Formula, Case, Method, Remark, Heat of reaction at 298 K (ΔH) [eV]
reaction Ni(dmap)2(g) + 2 Al(CH3)3(g) + H2(g) → Ni(s) + 2 Al(dmap)(CH3)2(g) + 2 CH4(g), dmap: 1-dimethylamino-2-propoxide, ωB97M-V with measured sublimation enthalpies, this method missed its lab check, -5.62
the reaction MoCp2Cl2(g) + 4 Zn(C2H5)2(g) → Mo(s) + 2 Zn(C2H5)Cl(g) + 2 Zn(g) + 2 CpH(g) + 6 C2H4(g) + 2 H2(g), -, CCSD(T) with measured sublimation enthalpies, -, 4.62
reaction Rh(acac)3(g) + 69/4 O2(g) → Rh(s) + 15 CO2(g) + 21/2 H2O(g), acac: acetylacetonate, ωB97M(2) with measured sublimation enthalpies, the same calculation in ωB97M-V missed its lab check, -74.68
reaction Co(iPr-amd)2(g) → Co(s) + 3/2 HiPr-amd(g) + 1/2 CH3CH(CH3)NCCH2(g) + 1/2 CH3CN(g) + 1/4 C2H4(g), "HiPr-amd: N,N'-diisopropylacetamidine, iPr-amd: N,N'-diisopropylacetamidinate", ωB97M-V with measured sublimation enthalpies, this method missed its lab check, 0.55